{"formula": "a-InGaZnO4 (cooling rate 270 K/ps)", "case": "Ga atom (bonded to 4 O; 3.28 Å from the defect) at interstitial H (charge -1; as a hydroxyl; nearest metals Ga at 2.5 Å, Zn at 2.6 Å, Ga at 2.6 Å, In at 2.8 Å and Ga at 3.0 Å)", "xc": "r²SCAN", "remark": "such values missed their lab check; a learned potential made the glass; metals trap two of the electrons, and in HSE06 such forms are almost never as stable as charge +1; includes a lasting rearrangement of the glass", "C_Q(⁷¹Ga) [MHz]": 15.8, "EFG asymmetry parameter η": 0.81}
{"formula": "amorphous oxide with a metal composition of In:Ga:Zn = 1:3:2", "case": "Ga atom (bonded to 5 O at 1.84 to 2.11 Å), quenched sample no. 2, free of defects", "xc": "LAK on r2SCAN geometries", "remark": "such values missed their lab check; a learned potential made the glass; the sign means little, as η is near 1", "C_Q(⁷¹Ga) [MHz]": 18.1}
{"formula": "amorphous Ga2O3", "case": "Ga atom (bonded to 4 O; 3.97 Å from the defect) at an O vacancy holding two H (charge 0; as two H on metals; the missing O was bonded to 4 Ga; nearest metals Ga at 1.8 Å, Ga at 2.1 Å, Ga at 2.2 Å, Ga at 2.3 Å and Ga at 3.2 Å)", "xc": "r²SCAN", "remark": "such values missed their lab check; a learned potential made the glass", "C_Q(⁷¹Ga) [MHz]": 10.9, "EFG asymmetry parameter η": 0.34}
{"formula": "amorphous In-Ga oxide (In:Ga = 1:2)", "case": "Ga atom (bonded to 4 O; 3.07 Å from the defect) at an O vacancy holding two H (charge 0; as two H on metals; the missing O was bonded to 4 Ga; nearest metals Ga at 1.6 Å, Ga at 2.1 Å, Ga at 2.3 Å, Ga at 2.3 Å and Ga at 3.2 Å)", "xc": "LAK on r2SCAN geometries", "remark": "such values missed their lab check; a learned potential made the glass", "C_Q(⁷¹Ga) [MHz]": -18.0}
{"formula": "In-Ga-O in the amorphous phase (In:Ga at. ratio 1:5)", "case": "Ga atom (bonded to 5 O at 1.85 to 2.07 Å) (the lower in coupling of 2 such), quenched sample no. 1, free of defects", "xc": "r2SCAN with semicore states", "remark": "such values missed their lab check; a learned potential made the glass", "C_Q(⁷¹Ga) [MHz]": -23.5}
{"formula": "amorphous In-Ga oxide (In:Ga = 3:1)", "case": "Ga atom (with a share of the trapped electrons; neighbours O at 1.85, 1.88 and 1.93 Å; nearest metal In at 2.56 Å; 4.25 Å from the defect) at interstitial H (charge -1; as a hydroxyl; nearest metals In at 2.7 Å, In at 2.7 Å, In at 2.7 Å, Ga at 2.8 Å and In at 3.2 Å)", "xc": "HSE06 on r2SCAN geometries", "remark": "such values missed their lab check; a learned potential made the glass; metals trap two of the electrons, and in HSE06 such forms are almost never as stable as charge +1; includes a lasting rearrangement of the glass", "C_Q(⁷¹Ga) [MHz]": -13.6, "EFG asymmetry parameter η": 0.52}
{"formula": "amorphous In-Ga-Zn oxide (In:Ga:Zn = 4:2:3)", "case": "Ga atom (bonded to 4 O; 3.12 Å from the defect) at an O vacancy (charge 0; the missing O was bonded to 1 In, 1 Ga and 1 Zn; nearest metals In at 1.4 Å, Zn at 1.9 Å, Zn at 2.7 Å, Ga at 3.1 Å and In at 3.4 Å)", "xc": "LAK on r2SCAN geometries", "remark": "such values missed their lab check; a learned potential made the glass; the sign means little, as η is near 1", "C_Q(⁷¹Ga) [MHz]": -19.1}
{"formula": "amorphous oxide with a metal composition of In:Ga:Zn = 3:1:2", "case": "Ga atom (bonded to 4 O; 3.10 Å from the defect) at interstitial H (charge -1; as H on metal; nearest metals In at 1.8 Å, In at 2.1 Å, Zn at 2.6 Å, Ga at 3.1 Å and In at 3.2 Å)", "xc": "r²SCAN", "remark": "such values missed their lab check; a learned potential made the glass; usually not the lowest form at this charge", "C_Q(⁷¹Ga) [MHz]": 11.8, "EFG asymmetry parameter η": 0.56}
{"formula": "In-Ga-O in the amorphous phase (In:Ga at. ratio 2:1)", "case": "Ga atom (bonded to 5 O at 1.86 to 2.00 Å), quenched sample no. 2, free of defects", "xc": "r2SCAN with semicore states", "remark": "such values missed their lab check; a learned potential made the glass", "C_Q(⁷¹Ga) [MHz]": 10.0}
{"formula": "amorphous oxide with a metal composition of In:Ga:Zn = 2:2:1", "case": "Ga atom (bonded to 5 O; 3.71 Å from the defect) at interstitial H (charge +1; as a hydroxyl; nearest metals Ga at 2.3 Å, Ga at 2.5 Å, Zn at 2.6 Å, In at 2.7 Å and Zn at 3.2 Å)", "xc": "HSE06 on r2SCAN geometries", "remark": "such values missed their lab check; a learned potential made the glass", "C_Q(⁷¹Ga) [MHz]": 17.1}
{"formula": "Ga-Zn-O in the amorphous phase (Ga:Zn at. ratio 1:1)", "case": "Ga atom (with a share of the trapped electrons; neighbours O at 1.94, 2.01 and 2.02 Å; nearest metal Zn at 2.72 Å; 1.62 Å from the defect) at an O vacancy (charge 0; the missing O was bonded to 1 Ga and 3 Zn; nearest metals Ga at 1.6 Å, Zn at 1.8 Å, Zn at 2.5 Å, Zn at 2.7 Å and Ga at 3.6 Å)", "xc": "r²SCAN", "remark": "such values missed their lab check; a learned potential made the glass", "C_Q(⁷¹Ga) [MHz]": -21.5, "EFG asymmetry parameter η": 0.35}
{"formula": "amorphous oxide with a metal composition of In:Ga:Zn = 2:1:2", "case": "Ga atom (neighbours O at 1.85, 1.91, 1.94 and 1.96 Å; H at 1.69 Å; nearest metal Ga at 2.85 Å; 1.69 Å from the defect) at interstitial H (charge -1; as H on metal; nearest metals Ga at 1.7 Å, In at 1.9 Å, In at 3.0 Å, Ga at 3.0 Å and In at 3.2 Å)", "xc": "LAK on r2SCAN geometries", "remark": "such values missed their lab check; a learned potential made the glass; usually not the lowest form at this charge", "C_Q(⁷¹Ga) [MHz]": 9.7, "EFG asymmetry parameter η": 0.10}
{"formula": "amorphous oxide with a metal composition of In:Ga:Zn = 1:4:1", "case": "Ga atom (bonded to 4 O; 3.26 Å from the defect) at interstitial H (charge -1; as a hydroxyl; nearest metals Ga at 2.4 Å, Zn at 2.5 Å, Zn at 2.5 Å, Ga at 2.8 Å and In at 3.0 Å)", "xc": "LAK on r2SCAN geometries", "remark": "such values missed their lab check; a learned potential made the glass; it may ionize in a larger cell; metals trap two of the electrons, and in HSE06 such forms are almost never as stable as charge +1", "C_Q(⁷¹Ga) [MHz]": 24.4}
{"formula": "amorphous oxide with a metal composition of In:Ga:Zn = 2:3:1", "case": "Ga atom (bonded to 4 O; 3.99 Å from the defect) at an O vacancy (charge +2; the missing O was bonded to 2 In, 1 Ga and 1 Zn; nearest metals Ga at 1.7 Å, Zn at 2.1 Å, In at 2.4 Å, In at 2.5 Å and In at 3.5 Å)", "xc": "HSE06 on r2SCAN geometries", "remark": "such values missed their lab check; a learned potential made the glass; includes a lasting rearrangement of the glass", "C_Q(⁷¹Ga) [MHz]": 18.4}
{"formula": "amorphous Ga-Zn oxide (Ga:Zn = 5:1)", "case": "Ga atom (bonded to 5 O; 3.90 Å from the defect) at an O vacancy holding one H (charge +1; as H on metal; the missing O was bonded to 2 Ga and 2 Zn; nearest metals Ga at 1.9 Å, Zn at 2.0 Å, Zn at 2.3 Å, Ga at 2.4 Å and Ga at 3.2 Å)", "xc": "HSE06 on r2SCAN geometries", "remark": "such values missed their lab check; a learned potential made the glass; the sign means little, as η is near 1", "C_Q(⁷¹Ga) [MHz]": 28.4}
{"formula": "amorphous oxide with a metal composition of In:Ga:Zn = 1:1:2", "case": "Ga atom (bonded to 4 O and 1 H; to 4 O without the defect; 1.78 Å from the defect) at an O vacancy holding one H (charge -1; as H on metal; the missing O was bonded to 2 Ga and 1 Zn; nearest metals In at 1.8 Å, Zn at 2.1 Å, Ga at 2.7 Å, In at 3.0 Å and Ga at 3.1 Å)", "xc": "LAK on r2SCAN geometries", "remark": "such values missed their lab check; a learned potential made the glass; it may ionize in a larger cell; metals trap two of the electrons, and in HSE06 such forms are almost never as stable as charge +1", "C_Q(⁷¹Ga) [MHz]": 22.5}
{"formula": "amorphous oxide with a metal composition of In:Ga:Zn = 10:1:1", "case": "Ga atom (bonded to 5 O; 2.77 Å from the defect) at interstitial H (charge -1; as H on metal; nearest metals In at 1.9 Å, In at 2.0 Å, Ga at 2.8 Å, Ga at 3.0 Å and In at 3.1 Å)", "xc": "LAK on r2SCAN geometries", "remark": "such values missed their lab check; a learned potential made the glass; usually not the lowest form at this charge", "C_Q(⁷¹Ga) [MHz]": 19.3}
{"formula": "amorphous Ga-Zn oxide (Ga:Zn = 2:1)", "case": "Ga atom (bonded to 4 O; 3.98 Å from the defect) at an O vacancy (charge 0; the missing O was bonded to 3 Ga; nearest metals Ga at 1.6 Å, Ga at 1.7 Å, Ga at 2.4 Å, Ga at 2.8 Å and Zn at 3.1 Å)", "xc": "LAK on r2SCAN geometries", "remark": "such values missed their lab check; a learned potential made the glass; includes a lasting rearrangement of the glass", "C_Q(⁷¹Ga) [MHz]": 22.3}
{"formula": "amorphous In-Ga-Zn oxide (In:Ga:Zn = 1:2:1)", "case": "Ga atom (bonded to 5 O; to 4 O without the defect; 2.58 Å from the defect) at interstitial H (charge -1; as a hydroxyl; nearest metals Ga at 2.5 Å, Ga at 2.6 Å, Zn at 2.6 Å, In at 2.8 Å and Ga at 2.8 Å)", "xc": "r²SCAN", "remark": "such values missed their lab check; a learned potential made the glass; it may ionize in a larger cell; metals trap two of the electrons, and in HSE06 such forms are almost never as stable as charge +1; the sign means little, as η is near 1", "C_Q(⁷¹Ga) [MHz]": 16.2, "EFG asymmetry parameter η": 0.94}
{"formula": "In-Ga-O in the amorphous phase (In:Ga at. ratio 1:1)", "case": "Ga atom (bonded to 4 O; 3.78 Å from the defect) at interstitial H (charge +1; as a hydroxyl; nearest metals In at 2.7 Å, Ga at 2.7 Å, In at 2.7 Å, Ga at 2.8 Å and In at 2.9 Å)", "xc": "HSE06 on r2SCAN geometries", "remark": "such values missed their lab check; a learned potential made the glass; includes a lasting rearrangement of the glass", "C_Q(⁷¹Ga) [MHz]": 8.2}
{"formula": "Ga-Zn-O in the amorphous phase (Ga:Zn at. ratio 1:2)", "case": "Ga atom (bonded to 4 O; 3.10 Å from the defect) at interstitial H (charge -1; as a hydroxyl; nearest metals Ga at 2.4 Å, Zn at 2.5 Å, Zn at 2.5 Å, Zn at 2.6 Å and Zn at 3.0 Å)", "xc": "LAK on r2SCAN geometries", "remark": "such values missed their lab check; a learned potential made the glass; it may ionize in a larger cell; metals trap two of the electrons, and in HSE06 such forms are almost never as stable as charge +1", "C_Q(⁷¹Ga) [MHz]": 20.6}